DFT results

- VWGe2Si2 (space group No. 99): GGA-PBEsol (remark: without LO-TO splitting) top optical phonon 396 cm-1
- CoNiAg (space group No. 44), in the unit cell of CoNiCu: MACE-MPA-0 (machine-learned potential) (remark: without LO-TO splitting) top optical phonon 310 cm-1